Sr₂IrAuAl₄ (No. 38) was studied in r²SCAN, where its C11 equals 117 GPa, its C12 equals 51.8 GPa, its C13 equals 31.7 GPa, its C22 equals 151 GPa, its C23 equals 24.7 GPa and its C33 equals 84.0 GPa. Ca2ScPt4Si3 (P-4m2) was studied in r²SCAN, where its optical reflectivity R at 450 nm equals 39 %, its optical reflectivity R at 550 nm equals 45 %, its optical reflectivity R at 633 nm equals 45 % and its optical reflectivity R at 650 nm equals 46 %. Within r²SCAN, Hf₃FeCo₈ (No. 160) is found to have a Fe magnetic moment of 3.13 μB. Within r²SCAN, NbAu₃ (No. 123) is found to have an E_f of -0.12 eV/atom.